Q: What does r2SCAN with HSE06 band edges give for S on the As site (S$_{\mathrm{As}}$) in zinc-blende aluminum arsenide (remark: this method missed its lab check)?
A: The maximum stable charge state is 1 e and the lowest thermodynamically stable charge state is 0.00 e.

Task: estimate the DD-RSH-CAM result for Pd at an interstitial site (Pd$_{\mathrm{i}}$) in Si$_2$ON$_2$ (disilicon dinitride oxide) [Cmc2$_1$] (remark: a lower state may be missing; a further charge may be stable; this method missed its lab check).
Answer: maximum stable charge state 2 e